Calculated properties

formula & space group & case & theory & remark & result \\
\hline
MnW2Co3Pt3Ni3 & P-1 & - & r2SCAN & - & calculated density 14.66 g/cm³; avg. NN distance rNN 2.568 Å; lattice parameter along the a axis 5.184 Å; b 5.255 Å; unit-cell parameter c 6.438 Å; average distance from Mn to its 12 nearest neighbors 2.642 Å \\
InGaB2N4 & Amm2 & +3.6% uniaxial deformation along [010] & r2SCAN & - & d_max from B to its first coordination shell 1.877 Å; strain averaged over the two transverse directions -0.724 % \\
Ru-Ti-Al compound Ru3TiAl2 & P-3m1 & - & r2SCAN & - & E_form -0.82 eV/atom \\
Pd-Cu-Sn compound PdCu2Sn2 & P-6m2 & - & r²SCAN+rVV10 & - & mean atomic volume 17.7 Å³ per atom \\
ZnN2F2 & C2/m & at 0.5 GPa & PBEsol+D3 & without LO-TO splitting & top zone-centre optical mode 2300 cm⁻¹ \\
Ta-Fe-Rh compound TaFeRh2 & P4/mmm & - & HSE06 & doubtful & stiffness matrix element C44 134.3 GPa; Poisson's ratio (Voigt–Reuss–Hill average) 0.300; speed of sound (longitudinal, polycrystalline) 5.457 km s⁻¹; speed of sound (shear waves, polycrystal) 2.916 km s⁻¹; θD from elastic constants 399.3 K \\
yttrium gold arsenide (YAu2As2) & P-3m1 & - & PBEsol & - & E_form -0.57 eV/atom \\
Mg6GeO8 & Fm-3m & (001) in-plane biaxial strain of -1.5% & PBEsol & without LO-TO splitting & top zone-centre optical mode 609 cm⁻¹ \\
AgGa2AsS2 & I-4m2 & - & r2SCAN & - & mean atomic volume 22.1 Å³ per atom \\
AlPOTeSe2 & P1 & - & SevenNet-l3i5 (machine-learned potential) & - & mean atomic volume 27.5 Å³ per atom \\
rubidium silver fluoride (RbAg2F3) & Immm & - & HSE06 & - & calculated band gap 2.05 eV \\
Zn-Hf-Pt-Pd compound ZnHfPtPd & F-43m & - & PBEsol & - & calculated band gap 0.00 eV \\